{"compound": "MoTe2", "system": "sheet, +2.4% biaxial strain in its plane", "method": "DFT (LDA)", "remark": "without LO-TO splitting", "maximum zone-center phonon frequency (no LO-TO splitting) [cm-1]": 296}
{"compound": "ZnMgGeO4", "space_group": "I2_12_12_1", "system": "-1.2% uniaxial strain along [010]", "method": "DFT-PBE", "longest Mg bond length in the first coordination shell [Å]": 1.985, "average strain perpendicular to the loading direction [%]": 0.424}
{"compound": "Hf2SSe2Te", "system": "2D sheet, +0.8% biaxial strain in its plane", "method": "DFT-PBEsol", "theoretical bandgap [eV]": 0.0}
{"compound": "ZnCdS2", "space_group": "P3m1", "system": "+2% biaxial strain in the (0001) plane, other dimensions held", "method": "PET-MAD-S 1.6 (machine-learned potential)", "E_strain [meV atom⁻¹]": 7.582, "average in-plane stress (σxx + σyy)/2 (tensile > 0) [GPa]": 2.612}